| crystal | case | functional | remark | result |
|---|---|---|---|---|
| LiF(100) | ligand transfer F* + Al(C2H5)3 → C2H5* + AlF(C2H5)2, which hands C2H5 to a top Li atom (originally bonded to 5 F), 1.18 nm² surface cell | HSE06-D3(BJ)//r2SCAN+rVV10 | not checked against measurements | adsorption energy E_ads prior to reaction, with negative values for exothermic adsorption -1.51 eV; reaction energy from the separated reactants to the separated products 1.50 eV; energy of the adsorbed products relative to the separated reactants, before desorption 0.53 eV; E_des of the gaseous product 0.97 eV |
| fivefold-coordinated site on GaF3(01-12) | ligand transfer F* + SiCl4 → Cl* + SiFCl3, which hands Cl to a top Ga atom (originally bonded to 5 F; already with 2 Cl in place of as many F), 2.01 nm² surface cell | RPBE//r2SCAN+rVV10 | not checked against measurements | adsorption energy E_ads prior to reaction, with negative values for exothermic adsorption 0.44 eV |
| bare cubic zinc-blende ZnS(110) | etch step *ZnCl + HCl(g) → *ZnCl-Cl + H (on 1 S) (HCl splitting its H-Cl bond; once the site has reacted with 1 HCl), 1.22 nm² surface cell | rev-vdW-DF2//r2SCAN+rVV10 | not checked against measurements | adsorption energy E_ads prior to reaction, with negative values for exothermic adsorption -0.59 eV; reaction energy relative to the separated reactants -0.27 eV |
| Ge(110) with one H on each top Ge atom | etch step Cl2(g) → Cl (on a further H) + Cl (on the site's own Ge and its neighbour Ge), with the surface's Ge-Ge (the named bond) and Ge-Ge and Ge-H parted, which frees HCl (the first reaction of Cl2 near the Ge-Ge back bond of (*Ge)(*GeH)GeCl2; once the site has reacted with 1 HCl), 1.36 nm² surface cell | RPBE//r2SCAN+rVV10 | not checked against measurements | adsorption energy E_ads prior to reaction, with negative values for exothermic adsorption 0.08 eV; reaction energy relative to the separated reactants -1.48 eV |
| a-SiO2 (4.1 F/nm²) | etch step (*O)2SiF2 + HCl(g) → (*O)SiClF2 + *OH (HCl breaking the Si-O back bond; once the site has reacted with 1 HF), Si site, starting coordination 2 F (1.56, 1.57 Å) + 2 O (1.60, 1.60 Å), rupture of the 1.60 Å bond, lateral cell area 1.45 nm² | HSE06-D3(BJ)//r2SCAN+rVV10 with a ωB97M-V cluster correction | not checked against measurements; one patch of a glass that a learned potential made; one site of one small amorphous model; the surface is metastable, as it has a lower form | adsorption energy ΔE_ads of the unreacted species (more negative = more strongly bound) -0.26 eV; product energy relative to the separated reactants 0.18 eV |
| Pt(111) clean surface | reaction Ru(dmbd)(CO)3 → Ru(dmbd)(CO)2* + CO* (dissociative adsorption; dmbd = 2,3-dimethylbutadiene), 1.07 nm² surface cell | rev-vdW-DF2//r2SCAN+rVV10 | not checked against measurements; a bond of the adsorbed molecule has already changed; its electronic state is in doubt | E_ads of the unreacted molecule (negative = bound) -2.40 eV |
| H-covered diamond(111) | reaction SiH3(g) + H* → SiH4(g) (abstraction by a radical) at a surface C atom, 0.88 nm² cell | r2SCAN+rVV10 | not checked against measurements | E_ads of the unreacted molecule (negative = bound) -0.18 eV; reaction energy from separated reactants to separated products 0.40 eV; E(adsorbed products) − E(separated reactants), before desorption 0.24 eV; product desorption energy 0.16 eV |
| clean wurtzite ZnO(10-10) surface | ligand transfer O* + PF5 → O-PF4* + F*, which hands F to a top Zn atom (originally bonded to 3 O), 1.34 nm² surface cell | RPBE//r2SCAN+rVV10 | not checked against measurements | adsorption energy E_ads prior to reaction, with negative values for exothermic adsorption -0.61 eV; reaction energy relative to the separated reactants -0.85 eV |
| Si0.5Ge0.5(100)-(2×1):H (one H per dimer atom) | etch step H2O2(g) → H2O (near the surface, with no covalent bond to it) + O (on the site's neighbour Si and a further Si), with the surface's Si-Si parted (the first reaction of H2O2 near the Ge-Si back bond of (*Ge)(*Si)(*SiH)GeH), near the site: one Si that starts bonded to Si at 2.34, Si at 2.36, Si at 2.39 and Ge at 2.40 Å, 1.22 nm² cell | RPBE//r2SCAN+rVV10 | not checked against measurements; one random arrangement of the alloy | adsorption energy ΔE_ads of the unreacted species (more negative = more strongly bound) 0.14 eV; product energy relative to the separated reactants -3.92 eV |
| hydroxylated monoclinic ZrO2(001), with 7.5 bridging OH per nm² | reaction O-H* + Ta(NMe2)5 → O-Ta(NMe2)4* + HNMe2 (first ligand exchange), 1.07 nm² cell | RPBE//r2SCAN+rVV10 | not checked against measurements | E_ads of the unreacted molecule (negative = bound) 0.98 eV; reaction energy from separated reactants to separated products 0.38 eV; overall reaction energy at the best site found, separated reactants to separated products 1.30 eV; E(adsorbed products) − E(separated reactants), before desorption 0.83 eV; product desorption energy -0.44 eV |
| bare hexagonal La2O3(0001) | ligand transfer O* + SOCl2 → O-SOCl* + Cl*, which hands Cl to a top La atom (originally bonded to 6 O), 1.20 nm² cell | ωB97M-V//r2SCAN+rVV10 | not checked against measurements | adsorption energy E_ads prior to reaction, with negative values for exothermic adsorption -0.86 eV; reaction energy relative to the separated reactants -2.56 eV |
| amorphous HfF4 | ligand transfer F* + HBr → Br* + HF, which hands Br to a top Hf atom (originally bonded to 6 F), 1.39 nm² surface cell | r2SCAN+rVV10 | not checked against measurements; one site of one small amorphous model | adsorption energy E_ads prior to reaction, with negative values for exothermic adsorption -0.53 eV; reaction energy from the separated reactants to the separated products 0.17 eV; energy of the adsorbed products relative to the separated reactants, before desorption -0.43 eV; E_des of the gaseous product 0.60 eV |
| a-Si3N4 (NH2 areal density = 4.3 nm⁻², NH areal density = 4.3 nm⁻²) | etch step (*N)SiF3 + HCl(g) → *NH + SiClF3(g) (HCl breaking the last Si-N back bond; once the site has reacted with 2 HF), at the Si atom initially coordinated to three F at 1.57, 1.58 and 1.59 Å and one N at 1.68 Å, breaking the 1.68 Å bond, 1.16 nm² supercell | RPBE//r2SCAN+rVV10 | not checked against measurements; a proton is already shared or passed in the adsorbed state; one patch of a glass that a learned potential made; one site of one small amorphous model; the reference surface relaxed to a lower form; the surface is metastable, as it has a lower form | adsorption energy ΔE_ads of the unreacted species (more negative = more strongly bound) -0.48 eV |
| clean GaN(10-10) | reaction N2H4(g) → NH2* + NH2* (dissociative adsorption; NH2 goes to the Ga atom and NH2 to the N atom) at two bonded surface atoms (bare Ga and bare N), 1.32 nm² cell | HSE06-D3(BJ)//r2SCAN+rVV10 | not checked against measurements | E_ads of the unreacted molecule (negative = bound) -2.11 eV; reaction energy from separated reactants to product -1.96 eV |
| adsorbate-free InP(110) | etch step *In + *PH2 + HBr(g) → *In-Br + PH3(g) (HBr turning PH2 into PH3; once the site has reacted with 2 HBr), 1.47 nm² surface cell | r2SCAN+rVV10 | not checked against measurements; the reference surface relaxed to a lower form | adsorption energy E_ads prior to reaction, with negative values for exothermic adsorption -0.36 eV; reaction energy from the separated reactants to the separated products -0.62 eV; energy of the adsorbed products relative to the separated reactants, before desorption -1.84 eV |
| amorphous Ta2O5 slab terminated with OH at an areal density of 4.7 nm⁻² | etch step HF(g) → F (on 1 Ta) + H (on 1 OH) (HF splitting its H-F bond, starting over Ta and O), 1.27 nm² surface cell | HSE06-D3(BJ)//r2SCAN+rVV10 | not checked against measurements; one patch of a glass that a learned potential made; the surface is metastable, as it has a lower form | adsorption energy ΔE_ads of the unreacted species (more negative = more strongly bound) -0.95 eV; product energy relative to the separated reactants -0.58 eV; energy of the same dissociation from the separated reactants to its lowest product found, which may be bonded otherwise than in the equation -1.08 eV |
| hydroxylated β-Ga2O3(010), with 5.8 terminal OH and 5.8 bridging OH per nm² | reaction OH* + H2S → SH* + H2O (surface group's replacement), 1.37 nm² cell | rev-vdW-DF2//r2SCAN+rVV10 | not checked against measurements | E_ads of the unreacted molecule (negative = bound) -0.51 eV; reaction energy from separated reactants to separated products -0.15 eV; E(adsorbed products) − E(separated reactants), before desorption -0.56 eV; product desorption energy 0.41 eV |
| H-terminated Si(100)-(2×1) with one H per dimer atom | reaction Si-H* + Al(OMe)3 → Si-Al(OMe)2* + MeOH (ligand exchange on a hydrogen-ended surface), 1.18 nm² supercell | RPBE//r2SCAN+rVV10 | not checked against measurements | binding energy of the reactant to the surface (negative if bound) 0.34 eV; reaction energy from separated reactants to separated products 0.86 eV; energy of reaction with all products still adsorbed, relative to the isolated reactants 0.42 eV; gaseous product desorption energy 0.44 eV |
| OH-terminated anatase TiO2(001) with 4.7 terminal OH groups per nm² | reaction O-H* + TiCp2Cl2 → O-Ti(C5H5)2Cl* + HCl (first ligand exchange), 1.28 nm² surface cell | rev-vdW-DF2//r2SCAN+rVV10 | not checked against measurements | E_ads of the unreacted molecule (negative = bound) -0.82 eV; reaction energy from separated reactants to separated products -0.25 eV; E(adsorbed products) − E(separated reactants), before desorption -0.50 eV; product desorption energy 0.26 eV |
| m-HfO2(-111) (clean) | reaction Ti(OiPr)4 → Ti(OiPr)3* + OiPr* (dissociative adsorption), 1.31 nm² surface cell | RPBE//r2SCAN+rVV10 | not checked against measurements | E_ads of the unreacted molecule (negative = bound) -0.23 eV; reaction energy from separated reactants to product -0.05 eV; energy change from the separated reactants to the product, at the best site located -0.02 eV |
| clean InAs(001)-β2(2×4) | reaction H2S(g) → SH* + H* (dissociative adsorption) at the two atoms of one dimer (bare As and bare As), the dimer is a top one, 2.96 nm² cell | r2SCAN+rVV10 | not checked against measurements | E_ads of the unreacted molecule (negative = bound) -0.69 eV; reaction energy from separated reactants to product 0.13 eV |
| hydroxylated bixbyite In2O3(111), with 3.4 bridging OH per nm² | reaction O-H* + MgCp2 → O-Mg(C5H5)* + CpH (first ligand exchange), 1.78 nm² cell | rev-vdW-DF2//r2SCAN+rVV10 | not checked against measurements | E_ads of the unreacted molecule (negative = bound) -1.34 eV; reaction energy from separated reactants to separated products -0.99 eV; E(adsorbed products) − E(separated reactants), before desorption -1.52 eV; product desorption energy 0.53 eV |
| clean Ge0.875Sn0.125(001)-2×1, strained to the lattice of Ge (−1.9%) | reaction SiH3CH3(g) → SiH2CH3* + H* (dissociative adsorption) at the two atoms of one dimer (bare Ge and bare Ge), 2.56 nm² cell | rev-vdW-DF2//r2SCAN+rVV10 | not checked against measurements; one random arrangement of the alloy | E_ads of the unreacted molecule (negative = bound) -0.40 eV; reaction energy from separated reactants to product -1.05 eV |
| clean amorphous InGaZnO4 surface | reaction AlMe2(OiPr) → AlMe(OiPr)* + Me* (dissociative adsorption), 1.16 nm² supercell | rev-vdW-DF2//r2SCAN+rVV10 | not checked against measurements; one patch of a glass that a learned potential made | binding energy of the reactant to the surface (negative if bound) -2.97 eV; reaction energy ΔE (separated reactants → product) -2.64 eV; energy of reaction from the separated reactants to the product, minimized over the sites tried -4.15 eV |